DFT results

1. NiVReO7 in R3, no. 146: r2SCAN+U ρ_calc 3.90 g/cm3, formation energy with respect to competing phases 77 meV atom⁻¹
2. Cs2NaAlBi2 in Ibam, no. 72: PBE ρ_calc 4.96 g/cm3, formation energy with respect to competing phases -62 meV atom⁻¹, E_coh 2.23 eV/atom
3. Y2Co2Br in P63/mmc: r2SCAN ρ_calc 5.67 g/cm3, formation energy with respect to competing phases -1 meV atom⁻¹, E_coh 4.52 eV/atom, density of states at the Fermi level 0.46 per eV per atom
4. Ca2MnCuSi2 in P4/nmm, no. 129: r2SCAN ρ_calc 3.54 g/cm3, formation energy with respect to competing phases 3 meV atom⁻¹, E_coh 3.92 eV/atom, density of states at the Fermi level 0.28 per eV per atom
5. BiTe2O5Br in P4/mmm, no. 123: r2SCAN+rVV10 ρ_calc 7.65 g/cm3, formation energy with respect to competing phases 132 meV atom⁻¹, E_coh 3.63 eV/atom
6. K3FeTe2O9 in P63/mmc, no. 194: HSE06 ρ_calc 4.81 g/cm3
7. Tl6InAs3 in P-1, no. 2, non-spin-polarized: r2SCAN+rVV10 ρ_calc 9.12 g/cm3, E_coh 2.64 eV/atom, density of states at the Fermi level 0.094 per eV per atom
8. NaAlS2 in P43212, no. 96: r2SCAN ρ_calc 2.13 g/cm3, formation energy with respect to competing phases 23 meV atom⁻¹, E_coh 4.04 eV/atom